First-principles data

Q: What does PBEsol on r²SCAN geometries give for Sb in an interstitial position in niobium diboride (P6/mmm) (remark: not checked against measurements; it pushes an atom of B off its site)?
A: The solution energy (against bulk Sb) is 13.82 eV.